DFT results

## amorphous phase of MgSiO3, reaction Si-O + NH3 → Si-NH2 + H-O of one molecule with one Si-O bond, lowest of all such bonds tested
r²SCAN+rVV10 results
remark: this method missed its lab check on reaction energies; a learned potential made the glass; the search is unsure in glasses with a metal; the attacked bond doesn't fully break
ΔEr with respect to the isolated gas molecule and the empty glass host (exothermic if < 0): -0.15 eV

## TiN (100), bare, reaction NMe3 → C3H8N* + H* (by C-H scission, on the surface's metal atoms; NMe3 = trimethylamine), cell footprint 1.16 nm²
r²SCAN+rVV10 results
remark: not checked against measurements
ΔEr for forming the adsorbed products from the non-interacting reactants: -0.38 eV